First-principles data

Q: What does r2SCAN+rVV10 give for Sn(NMe2)4 adsorbed on Si(100)-(2×1), with one NH2 and one H on each dimer, and every NH2 on the same side of the row (coverage 0.85 per nm², intact)?
A: The slab deformation energy is 0.18 eV, the adsorbate deformation energy is 0.43 eV, the ΔE_int of the deformed adsorbate and slab is -1.41 eV and the nonlocal dispersion contribution to the adsorption energy is -0.61 eV.

Task: estimate the r2SCAN+rVV10 result for Ru(C5H5)2 adsorbed on the clean Re(0001) surface (molecular adsorption, coverage 0.95 nm⁻²) (remark: partly dissociated, with a bond stretched by over 18%; at best metastable, as a reacted form is lower in r2SCAN+rVV10).
Answer: slab deformation energy 0.46 eV, adsorbate deformation energy 6.09 eV, ΔE_int of the deformed adsorbate and slab -9.16 eV and nonlocal dispersion contribution to the adsorption energy -1.17 eV

Task: estimate the r2SCAN+rVV10 result for MeSH adsorbed on bare monoclinic ZrO2(-111) (molecular adsorption, coverage 0.75 nm⁻²) (remark: at best metastable, as a reacted form is lower in r2SCAN+rVV10).
Answer: slab deformation energy 0.16 eV, adsorbate deformation energy 0.05 eV, ΔE_int of the deformed adsorbate and slab -1.26 eV, nonlocal dispersion contribution to the adsorption energy -0.27 eV, adsorption-induced change in zero-point energy 0.05 eV and ω_max of the adsorbate (harmonic) 3143 cm⁻¹

Q: What does r2SCAN+rVV10 give for CoCp2 adsorbed on bare Rh(111) (molecular adsorption, coverage 1.01 nm⁻²) (remark: partly dissociated, with a bond stretched by over 18%)?
A: The slab deformation energy is 0.46 eV, the adsorbate deformation energy is 6.05 eV, the ΔE_int of the deformed adsorbate and slab is -9.87 eV and the nonlocal dispersion contribution to the adsorption energy is -1.20 eV.

Q: What does r2SCAN+rVV10 give for Zr(NEtMe)4 adsorbed on GaN(0001), with NH2 on three in four of the top Ga atoms and NH3 on the rest (coverage 0.95 per nm², intact) (remark: the slab has an unscreened polarization field)?
A: The slab deformation energy is 0.01 eV, the adsorbate deformation energy is 0.11 eV, the ΔE_int of the deformed adsorbate and slab is -0.98 eV and the nonlocal dispersion contribution to the adsorption energy is -0.73 eV.

Task: estimate the r2SCAN+rVV10 result for SiMe4 adsorbed on fluorinated rutile SnO2(110), with 4.7 terminal F and 4.7 bridging F per nm² (molecular adsorption, coverage 0.78 nm⁻²) (remark: the gap nearly closes, so it's sensitive to the cell and method; at best metastable, as a reacted form is lower in r2SCAN+rVV10).
Answer: slab deformation energy 0.01 eV, adsorbate deformation energy 0.02 eV, ΔE_int of the deformed adsorbate and slab -0.54 eV and nonlocal dispersion contribution to the adsorption energy -0.31 eV

Q: What does r2SCAN+rVV10 give for CO on an initially clean (110) surface of IrO2 (molecular adsorption, coverage 0.83 nm⁻²) (remark: the thin slab distorts)?
A: The slab deformation energy is 0.36 eV, the adsorbate deformation energy is 0.01 eV, the ΔE_int of the deformed adsorbate and slab is -3.01 eV, the nonlocal dispersion contribution to the adsorption energy is -0.16 eV, the adsorption-induced change in zero-point energy is 0.10 eV and the ω_max of the adsorbate (harmonic) is 2125 cm⁻¹.

Task: estimate the r2SCAN+rVV10 result for ZrCl4 on an initially clean (100) surface of NiO (molecular adsorption, coverage 0.73 nm⁻²) (remark: no Hubbard U).
Answer: slab deformation energy 0.80 eV, adsorbate deformation energy 2.36 eV, ΔE_int of the deformed adsorbate and slab -6.10 eV, nonlocal dispersion contribution to the adsorption energy -0.69 eV, adsorption-induced change in zero-point energy 0.04 eV and ω_max of the adsorbate (harmonic) 637 cm⁻¹

Task: estimate the r2SCAN+rVV10 result for CO on an initially clean (110) surface of InAs (molecular adsorption, coverage 0.64 nm⁻²).
Answer: slab deformation energy 0.02 eV, adsorbate deformation energy 0.00 eV, ΔE_int of the deformed adsorbate and slab -0.39 eV, nonlocal dispersion contribution to the adsorption energy -0.10 eV, adsorption-induced change in zero-point energy 0.03 eV and ω_max of the adsorbate (harmonic) 2198 cm⁻¹

Task: estimate the r2SCAN+rVV10 result for Si2Cl6 adsorbed at aminated monoclinic HfO2(001) (bridging NH2: 3.8 nm⁻², bridging OH: 3.8 nm⁻²) (molecular adsorption, coverage 0.95 nm⁻²) (remark: the surface is metastable, as it has a lower form).
Answer: slab deformation energy 1.23 eV, adsorbate deformation energy 2.88 eV, ΔE_int of the deformed adsorbate and slab -5.76 eV and nonlocal dispersion contribution to the adsorption energy -0.77 eV

Q: What does r2SCAN+rVV10 give for SiH3(NiPr2) on wurtzite ZnO(0001) hydroxylated with 5.6 bridging OH per square nanometre (molecular adsorption, coverage 0.92 nm⁻²) (remark: the slab has an unscreened polarization field; at best metastable, as a reacted form is lower in r2SCAN+rVV10; a bond of the surface opens)?
A: The slab deformation energy is 1.74 eV, the adsorbate deformation energy is 2.92 eV, the ΔE_int of the deformed adsorbate and slab is -6.14 eV and the nonlocal dispersion contribution to the adsorption energy is -0.46 eV.

Q: What does r2SCAN+rVV10 give for GaEt3 adsorbed on Ge(100)-(2×1), with one Cl on each dimer atom (molecular adsorption, coverage 0.78 nm⁻²) (remark: at best metastable, as a reacted form is lower in r2SCAN+rVV10)?
A: The slab deformation energy is 0.02 eV, the adsorbate deformation energy is 0.03 eV, the ΔE_int of the deformed adsorbate and slab is -0.58 eV and the nonlocal dispersion contribution to the adsorption energy is -0.38 eV.